Computed values

## monoclinic Y<sub>2</sub>TcRuBeB<sub>3</sub> (Pc)
DFT-HSE06 results
theoretical bandgap energy: 0.0 eV